Calculated properties

According to r²SCAN ΔSCF on r²SCAN+rVV10 geometries, a surface Co atom (bonded to 9 Co, and to 2 C of the adsorbate; 0.1 Å above the adsorbate-free surface's top heavy atom) beside intact adsorbed hexafluorobutadiene on clean Co(0001) (surface coverage 1.19 nm⁻²) (remark: its lab check passed, but had no case like this; about the mean of a spin-split line) has a core-level Co 2p3/2 binding-energy shift (relative to the substrate's own line) of 0.11 eV, an initial-state part of the Co 2p3/2 shift (relative to the substrate's own line) of -0.16 eV and a final-state (screening) part of the Co 2p3/2 shift (relative to the substrate's own line) of 0.27 eV.